When a two-dimensional crystal of Hf2ZrSe6 [C2/m] (1 layer thick) is calculated with PBE+D3(BJ), the energy of cleavage is 0.43 J/m^2.
When the ScInN2(11-20) surface [R-3m] (d_slab = 4.9 Å) is calculated with PBEsol, the WF is 4.04 eV.
When Hf2N2Se [P-3m1] is calculated with r2SCAN, the heat of formation is -1.96 eV/atom.
When the WMoGeSi3(010) surface [Amm2] (d_slab = 9.1 Å) is calculated with RPBE, the near-Fermi-level density of states (DOS, window half-width ≈ 0.2 eV) is 0.456 states/eV per atom.